Simulation summary

## cubic BAs, P at an interstitial site (P_{i}), N_defect = 1e20 cm^-3, charge state +1, free-carrier scattering omitted
PBEsol (partly with r2SCAN force constants) + T-matrix and Boltzmann transport results
remark: the same calculation in r2SCAN missed its lab check on dopants that give free carriers; from a small supercell, whose images affect the defect strongly
average phonon-defect scattering rate at 1.5 THz due to force-constant changes only: 44 ns⁻¹
average phonon-defect scattering rate at 2 THz due to force-constant changes only: 310 ns⁻¹
average phonon-defect scattering rate at 3 THz due to force-constant changes only: 53 ns⁻¹
average phonon-defect scattering rate at 4 THz due to force-constant changes only: 100 ns⁻¹
average phonon-defect scattering rate at 6 THz due to force-constant changes only: 80 ns⁻¹
average phonon-defect scattering rate at 8 THz due to force-constant changes only: 72 ns⁻¹